Computed values

Crystal; Space group; Case; Theory; Remark; Result
reaction Mo(CH2CHCHCH2)3(g) + 2 (CH3)3CNH2(g) → Mo(s) + 2 CH3C(CH2)CH3(g) + 4 CH3CHCH2(g) + N2(g); -; -; r2SCAN+rVV10//rev-vdW-DF2; this method missed its lab check, putting depositions too far uphill; "ZPE-uncorrected reaction energy (electronic energies only) 0.73 eV; ΔG_rxn (200 °C, each gas at 1 bar) -3.28 eV; ΔG_rxn (300 °C, each gas at 1 bar) -4.04 eV; ΔG_rxn (400 °C, each gas at 1 bar) -4.80 eV"
reaction Ti(CH3)Cp2* → Ti(CH3)(Cp)* + (Cp)* on Si-terminated TiSi(210) (axes b < c < a); -; -; harmonic transition-state theory on RPBE//rev-vdW-DF2; the barrier may be too low, as DFT didn't follow the whole path; "200 °C forward rate constant, log10(k/s⁻¹) 7.4; 300 °C forward rate constant, log10(k/s⁻¹) 8.4; 400 °C forward rate constant, log10(k/s⁻¹) 9.1; log10 of the reverse rate constant in s⁻¹ at 300 °C, per site at unit coverages 1.1"
Ni2Si; Pnma; Os on Ni's site, the lowest of the inequivalent sites, rich limits set by the pure elements or spontaneous vacancies, ignoring other compounds; PBEsol on r2SCAN geometries; not checked against measurements; "solution energy of Os under Ni-rich conditions, relative to bulk Os 0.86 eV; solution energy of Os under Si-rich conditions, relative to bulk Os -0.08 eV"
amorphous Ga-Zn-O with Ga:Zn = 5:1; -; "O atom (bonded to 3 Ga; 3.18 Å from the defect) at interstitial H (charge -1; as a hydroxyl; nearest metals Ga at 2.2 Å, Zn at 2.5 Å, Ga at 2.5 Å, Ga at 2.7 Å and Ga at 3.1 Å)"; LAK on r2SCAN geometries; "such values missed their lab check; a learned potential made the glass; metals trap two of the electrons; includes a lasting rearrangement of the glass"; nuclear quadrupole coupling constant C_Q of ¹⁷O 5.18 MHz
S vacancy with added N near the interface of amorphous Al2O3 on monolayer MoS2; -; 1.5 Å from interface 1, on the MoS2 monolayer side; HSE06+D3(BJ); one site in one model; "net spin moment of the cell at charge -1 0.00 μB; closest-neighbor bond length of the N atom, to Mo, charge state -1 1.994 Å; IAO charge on the nitrogen atom (q = -1) -0.70 e"
amorphous In-Ga-Zn-O (In:Ga:Zn = 2:1:2); -; "Zn atom (bonded to 4 O; 3.02 Å from the defect) at interstitial H (charge -1; as a hydroxyl; nearest metals In at 2.7 Å, Zn at 2.7 Å, Zn at 2.7 Å, Ga at 2.9 Å and Zn at 3.0 Å)"; r2SCAN; "such values missed their lab check; a learned potential made the glass; metals trap two of the electrons, and in HSE06 such forms are almost never as stable as charge +1; includes a lasting rearrangement of the glass"; "zinc-67 quadrupolar coupling C_Q 21.0 MHz; electric field gradient asymmetry parameter 0.50"
amorphous In-Ga-Zn-O (In:Ga:Zn = 10:1:1); -; "O atom (bonded to 2 In and 1 Ga; 2.87 Å from the defect) at interstitial H (charge -1; as H on metal; nearest metals In at 1.8 Å, In at 2.8 Å, Zn at 2.9 Å, Ga at 3.2 Å and In at 3.2 Å)"; HSE06 on r2SCAN geometries; "such values missed their lab check; a learned potential made the glass; usually not the lowest form at this charge; includes a lasting rearrangement of the glass"; nuclear quadrupole coupling constant C_Q of ¹⁷O 6.00 MHz
the reaction CH3OH* → CH2OH* + H* on Ru(0001) precovered with 5.9 CH3 per nm²; -; 1.02 nm² cell; harmonic transition-state theory on RPBE//rev-vdW-DF2; any barrier to entering the layer is left out; common logarithm of the reaction probability per surface collision from the gas phase at 300 °C, layer blocking not included -13.9
aluminum arsenide (AlAs); -; C(As), T_d configuration in charge state -1; HSE06 at r2SCAN's lattice; -; mean C–Al distance over 4 neighbors of the defect C atom in a 64-site cell with one k-point 2.026 Å
m-zirconia; -; Tc(Zr), M_tot = 2 μ_B at q = -3, M_tot = 1 μ_B at q = -4, metastable state at q = -4; DD-r2SCAN; "one charge is never the lowest (negative U); the spin is unsure; such barriers missed their lab check, and real ones can be far lower"; classical electron trapping barrier from configuration-coordinate potential energy curves, defect charge -3 before capture 0.25 eV
crystalline ScF3; Pm-3m; etch reaction ScF3(s) + 3 NH3(g) → Sc(NH2)3(g) + 3 HF(g); r2SCAN+rVV10; -; energy change of the overall reaction per etched atom 7.94 eV
Ge-Si bond-breaking step in wet etching of SiGe (modeled by the GeH2(SiH3)-SiH3 cluster) by liquid water; -; pure water, 4 explicit water molecules added, direct reaction, no adduct formed; ωB97M-V/SMD//B3LYP-D4; "this method missed its lab check; in ωB97M-V/SMD it lies below a neighboring minimum, so is no barrier from that side"; Gibbs free energy ΔG at 25 °C of the second transition state, in which the Ge–O bond breaks and H is transferred, referenced to infinitely separated reactants 174.6 kJ mol⁻¹
bare Pt(111); -; "surface Pt atom (bonded to 9 Pt, and to Cl of the adsorbate; level with the adsorbate-free surface's top heavy atom; one of 3 alike) beside reacted HCl (split into Cl (on Pt) and H (on Pt)), coverage 0.94 per nm²"; r2SCAN+rVV10; other products may be lower; "shortest Pt-Pt bond distance 2.68 Å; longest Pt–Pt bond 2.99 Å; interatomic distance of the Pt-Cl bond (substrate to adsorbate) 2.46 Å"
a shorted capacitor of polar (Pca21) Hf0.5Zr0.5O2 (111) between Ir(111) electrodes; -; 6 cation planes thick, ordered alloy, fcc Ir strained to fit the film, abrupt single-domain model, polarization counted from cubic fluorite, with 1 O added for each outermost cation at its top interface, polarized away from the top interface; LDA on r2SCAN+rVV10 geometries; not checked against measurements; normal component of the electric field within the film (negative if directed against the polarisation) -5.4 MV/cm
a free-standing (100) film of 6 cation layers cut from antipolar orthorhombic (Pbca) Hf0.5Zr0.5O2; -; indexed on a 10.0 × 5.2 × 5.1 Å cell, Hf and Zr in alternate planes, with 2 HF taken up on each face per 27 Å² cell; HSE06 on r2SCAN+rVV10 geometries; "not checked against measurements; sensitive to the arrangement of H"; absolute difference in E_vac between the top and bottom surfaces 0.00 eV
hydroxylated α-Al2O3(0001) slab with 15.3 bridging OH per nm² of surface; -; ordered monolayer of the aminosilane C10H12F5NSi (O-H* + R-SiMe2(NMe2) → O-SiMe2R* + HNMe2, R = pentafluorophenyl), grafting density 2.04 molecules/nm², 2 per simulation cell; rev-vdW-DF2; -; "average number of molecule–surface bonds 1 per molecule; mean bond length between adsorbate Si and surface O 1.65 Å"